Calculated properties

## HfTa2Pt2S10 (P-1, triclinic), substitutional As impurity at the S site (next to 1 Hf and 2 Ta), 1 in 20
r2SCAN results
remark: doubtful: it includes the strain energy of another functional's geometry
ΔE_sub: 1.68 eV

## Ca2In5Ga (I4/mmm, tetragonal), substitutional Pb impurity at the In site (next to 4 Ca, 2 Ga and 6 In), 1 in 20
HSE06 results
ΔE_sub: 0.07 eV

## Ag2CuSbS4 (I-42m, tetragonal), substitutional Se impurity at the S site, 1 in 16
r2SCAN results
ΔE_sub: 0.15 eV

## Li3NbO4 (I-43m), Zn substituting for Nb, 1 in 4
optPBE-vdW results
ΔE_sub: 10.68 eV

## beta-vanadia, substitutional K impurity at the vanadium site (9-fold site), 1 in 8
rVV10 results
ΔE_sub: 7.59 eV

## SrHfB2C2 (P-3m1, trigonal), substitutional P impurity at the C site, 1 in 8
PBEsol results
ΔE_sub: 0.73 eV

## Pb3CdSn2Se6 (P1, triclinic), substitutional Bi impurity at the Pb site (site 1 of 3), 1 in 6
r2SCAN results
remark: doubtful
ΔE_sub: 1.26 eV

## MgZn5S5Se (P3m1), Te substituting for Se, 1 in 4
PBEsol results
ΔE_sub: 0.94 eV

## Ti8C3N2 (C2/m, monoclinic), substitutional Nb impurity at the Ti site (next to 3 C and 1 N), 1 in 16
r2SCAN+rVV10+SOC results
remark: doubtful: it includes the strain energy of another functional's geometry
ΔE_sub: 0.48 eV

## cubic calcium metasilicate perovskite (Pm-3m, cubic), substitutional Sb impurity at the Ca site, 1 in 8
r2SCAN results
remark: doubtful: the cell's symmetry or starting geometry may have kept it from a lower structure
ΔE_sub: 9.89 eV

## Fe9CoPt2 (P4/mmm), Ag substituting for Fe (site 3 of 4), 1 in 18
PET-OMat-S (machine-learned potential) results
ΔE_sub: 0.90 eV

## MgHgTe2 (I-42d, tetragonal), substitutional As impurity at the Te site, 1 in 20
AM05 results
remark: doubtful: it includes the strain energy of another functional's geometry
ΔE_sub: 1.45 eV

## HfNbZn2 (P4/mmm, tetragonal), substitutional Ti impurity at the Hf site, 1 in 8
PBEsol results
ΔE_sub: -0.07 eV

## CsCl-type ruthenium monosilicide, substitutional Pt impurity at the Si site, 1 in 16
LDA results
remark: doubtful: it includes the strain energy of another functional's geometry
ΔE_sub: 2.54 eV

## Bi3Se4 (R-3m, rhombohedral), substitutional Ga impurity at the Bi site (site 2 of 2), 1 in 12
vdW-DF3-opt1 results
remark: doubtful: it includes the strain energy of another functional's geometry
ΔE_sub: -0.47 eV

## ScZr5N6 (C2/m, monoclinic), substitutional C impurity at the N site (site 1 of 2), 1 in 18
HSE06 results
ΔE_sub: 1.43 eV